DFT results

- gaseous PH2(NEtMe), name: (ethylmethylamino)phosphine: r²SCAN-D4//ωB97X-D3(BJ) (remark: not checked against measurements) ionisation energy (vertical) 8.29 eV, IE_ad 7.47 eV
- an O vacancy holding one H in amorphous In-Ga-Zn oxide (In:Ga:Zn = 2:1:3), charge +1, with H bonded to Ga at 1.68 Å, Zn at 2.01 Å, and 2.77 Å from the nearest O: DFT-r2SCAN (remark: a learned potential made the glass; this method's wavenumbers just missed their lab check) highest hydrogen mode frequency, harmonic 1398 1/cm, net Bader charge of H -0.48 e
- SnCl$_3$(NiPr$_2$)⁺ → SnCl$_3$⁺ + NiPr$_2$ (gas phase): ωB97M-V//ωB97X-D3(BJ) (remark: not checked against measurements; the ion is at best metastable) reaction energy for dissociation at 0 K 3.26 eV
- a-SiO$_2$ (4.1 OH/nm²), reaction O-[C4H12NSi]* + HfCp(NMe2)3 → O-Hf(C5H5)(NMe2)2* + [C4H12NSi]NMe2 (HfCp(NMe2)3 = (cyclopentadienyl)tris(dimethylamido)hafnium) at a full inhibitor layer of bis(dimethylamino)dimethylsilane (bound by SiMe2(NMe2)2 + H* → SiC4H12N* + C2H7N; 2.1 per nm²), 1.45 nm² cell, gas at 10 Pa: transition-state theory on optB88-vdW//r²SCAN+rVV10 (remark: not checked against measurements; an unconfirmed saddle; one patch of a glass that a learned potential made; the slab has a lower form; with estimated vibrations) lg(k/s⁻¹) for the reaction starting from the adsorbed state, 250 °C -14.8
- diamond cubic elemental silicon, Ga$_{Si}$-Zn$_{Si}$ complex, charge -1, atom: Zn with 3 Si at 2.32 Å and 1 Ga at 2.88 Å, part of the defect: PBEsol ΔSCF on r²SCAN geometries (remark: such values missed their lab check, which had only other elements; one k-point can split like atoms by about 0.3 eV) Zn 2p BE shift referenced to the zinc-on-silicon defect with charge -2 0.78 eV
- 2H-tungsten(IV) sulfide, B$_{S}$ defect: DFT-HSE06 (remark: not converged with the cell's size) no-phonon line energy for electron trapping by the defect in charge state 0 1.42 eV, Franck-Condon shift d$_{FC}$ for capture of an electron by a center of charge 0 0.05 eV, PL peak position for radiative electron capture by the 0 charge state 1.37 eV, emission bandwidth at 300 K for electron capture by a center of charge 0 0.11 eV
- I elimination from adsorbed cyclo[C(CH$_2$CH$_3$)(SiI)CHCHCHCH] to adsorbed cyclo[C(CH$_2$CH$_3$)(Si)CHCHCHCH] plus adsorbed I on the Si-terminated CoSi$_2$(111) surface: harmonic transition-state theory on r²SCAN+rVV10//rev-vdW-DF2 (remark: the same calculation in rev-vdW-DF2 missed its lab check on barriers; the saddle has no imaginary mode on a rigid slab; an earlier saddle may be higher) base-10 logarithm of the forward reaction rate constant in s⁻¹ at 200 °C 9.3, base-10 logarithm of the forward reaction rate constant in s⁻¹ at 300 °C 10.2, base-10 logarithm of the forward reaction rate constant in s⁻¹ at 400 °C 10.8, log10 of the reverse reaction rate per site in s⁻¹ at unit coverages and 300 °C 4.0
- NH$_2$/NH-terminated β-Si$_3$N$_4$(0001) with 6.0 NH$_2$ nm⁻² and 6.0 NH nm⁻², B atom (bonded to 3 H, and to N of the surface) of intact adsorbed BH3, coverage 0.67 per nm²: r²SCAN ΔSCF on r²SCAN+rVV10 geometries (remark: its lab check passed, but had no case like this) B 1s core ionization energy (relative to the vacuum level of the surface with no adsorbate, calibrated using one experimental peak) 192.01 eV